DFT results

compound & case & functional & remark & result \\
\hline
substitutional Mo on an Al site near the amorphous Al$_{2}$O$_{3}$/amorphous InGaZnO$_{4}$ interface & d = 0.6 Å from interface 2 into a-Al$_{2}$O$_{3}$, local coordination 4 × O & HSE06 & one site in one model; includes a wider rearrangement of the stack; not converged with the cell's size; an unsure charge correction; this method missed its lab check; includes rebonding & vertical charge transition level above the VBM of amorphous InGaZnO$_{4}$ (charge +2 → +3) 1.10 eV; Franck-Condon shift in the final state of the +2 → +3 charge transition 1.47 eV; configuration coordinate displacement ΔQ for the +3/+2 transition 7.6 amu^½ Å \\
substitutional N on an O site near the amorphous SiO$_{2}$/amorphous InGaZnO$_{4}$ interface & at a depth of 2.5 Å in amorphous InGaZnO$_{4}$ from interface 1, with 1 Ga, 1 In and 1 Zn nearest neighbors & HSE06 & one site in one model; a metastable level; the glass itself may hold the carrier; this method missed its lab check; includes rebonding & vertical charge transition level above the VBM of amorphous InGaZnO$_{4}$ (charge 0 → -1) 3.39 eV; Franck-Condon shift in the final state of the 0 → -1 charge transition 1.69 eV; vertical charge transition level above the VBM of amorphous InGaZnO$_{4}$ (charge -1 → 0) 0.50 eV; Franck-Condon shift in the final state of the -1 → 0 charge transition 1.20 eV; configuration coordinate displacement ΔQ for the 0/-1 transition 6.7 amu^½ Å \\